Computed values

The manganese–zinc complex (Mn_Ga–Zn_Ga) in GaN (charge 0, spin 3/2, about Cs symmetry, nucleus: Ga with 4 N at 1.93 to 2.00 Å, 3.18 Å from the atom with the most spin) was studied in r2SCAN on HSE06 geometries, where its quadrupole coupling eQVzz/h of ⁶⁹Ga equals 16.7 MHz and its net spin on the atom (in its Voronoi cell) equals 0.006 electrons.